First-principles data

- monoclinic ZrO2 [P21/c], As on O's site, on the O site with 3 Zr neighbours at a mean 2.09 Å, net spin 1 μB at charge +6 and 0 μB at charge +5, in a metastable form at charge +6: r²SCAN (remark: it has rearranged away from the named sites; one charge is never the lowest (negative U); an unsure charge correction; one charge would lose its carrier to a band; such values missed their lab check) effective phonon energy at charge +6, +6/+5 configuration coordinate 33 meV, reorganisation energy λ for q = +5, starting at the q = +6 equilibrium geometry 1.14 eV, dimensionless Huang–Rhys coupling constant S for the defect relaxing in charge state +5 from its charge +6 geometry 27, effective phonon energy at charge +5, +6/+5 configuration coordinate 37 meV, PL FWHM (0 K, electron capture, initial charge +6) 0.58 eV
- rhombohedral perovskite LAO, nickel-for-aluminum substitution, overall spin moment 0 μB when the defect charge is +1, 1 μB when it is 0: r²SCAN (remark: from an extrapolated curve; such barriers missed their lab check, and real ones can be far lower) classical e⁻ capture barrier (CCD curve crossing, q<sub>initial</sub> = +1) 1.43 eV
- bare amorphous HfO<sub>2</sub> plus 15.1 HF/nm², recoil ejection of HfF3 from the surface, one trajectory at 0 K in a 1.19 nm² cell, HfF<sub>3</sub> recoiling as a unit along the outward normal with 14.88 eV, with 3 Hf-F bonds to the surface and Hf 1.54 Å under the highest atom, departing fragment: kicked atoms with clinging ligands, less any broken away: r2SCAN molecular dynamics (remark: may be off, as the trajectory didn't conserve energy well; a learned potential made the glass) departing fragment's kinetic energy normal to the surface at 131.8 fs 6.58 eV, departing fragment's kinetic energy normal to the surface at 154.3 fs 5.20 eV, departing fragment's kinetic energy normal to the surface at 178.3 fs 6.00 eV, departing fragment's kinetic energy normal to the surface at 200.8 fs 4.91 eV
- MoHCp(CO)3 adsorbed on Mo(110) precovered with 11.4 H per nm², cell cross-section 1.75 nm^2: RPBE//rev-vdW-DF2 (remark: the same calculation in rev-vdW-DF2 missed its lab check on clean surfaces; it may split as it lands) adsorption energy E<sub>ads</sub> (negative = bound) -1.71 eV